Computed values

1. orthorhombic Sc₆Ni₅Ag (space group Cmmm): DFT (r2SCAN) interband imaginary permittivity ε″ at 3 eV 11, interband imaginary permittivity ε″ at 5 eV 8.9
2. Cu3Zn4 (space group P63/m): DFT (r2SCAN) interband imaginary permittivity ε″ at 0.5 eV 97, interband imaginary permittivity ε″ at 0.75 eV 26, interband imaginary permittivity ε″ at 1 eV 16, interband imaginary permittivity ε″ at 1.25 eV 8.4, interband imaginary permittivity ε″ at 1.5 eV 6.4, interband imaginary permittivity ε″ at 2 eV 4.2